Computed values

PET-OMat-S (machine-learned potential) predicts that bcc Fe (No. 229) has a G$_H$ of 81.78 GPa, an E$_{Hill}$ of 200.8 GPa, an elastic modulus C$_{11}$ of 204.1 GPa, an elastic modulus C$_{12}$ of 82.03 GPa, an elastic modulus C$_{44}$ of 99.46 GPa and a Poisson's ratio ν$_H$ in the Hill approximation of 0.227. Measurements on it find a shear modulus of 82 GPa (polycrystal, electrolytic), a Young's modulus of 210 GPa (welded), a C11 of 230 GPa (single crystal, 300 K), a C12 of 141 GPa (α, bcc, single crystal, 298 K), a C44 of 117 GPa (bcc) and a Poisson's ratio of 0.293 (293 K).

PET-OMat-S (machine-learned potential) predicts that Co$_2$NiSi$_6$ (No. 139) (under biaxial strain of +2.4% in the (001) plane) (remark: without LO-TO splitting) has an ω$_{max}$(Γ) of 396 cm^-1.

DFT (r2SCAN) gives TaNb$_2$C$_3$ (No. 71) (-0.75% strain applied along the [001] axis) a V/N of 11.2 Å³/atom.

optB86b-vdW predicts that Li$_9$P$_2$N (No. 166) (under biaxial strain of -1.5% in the (10$\bar{1}$0) plane) has a calculated minimum direct band gap of 1.573 eV.

PW91 gives Sc$_2$InGaO$_6$ (No. 164) (under biaxial strain of -0.8% in the (0001) plane) an electron effective mass of 0.30 m0.

DFT (PBE) predicts that Ti$_3$C$_2$F (No. 115) has a heat of formation of -0.89 eV per atom.

PBE+U predicts that Ca$_2$Fe$_2$O$_5$ (No. 9) has a magnetic moment of 0.00 μB per atom.

SevenNet-0 (machine-learned potential) predicts that A15 Zr$_3$Au (No. 223) has a heat of formation of -0.29 eV per atom.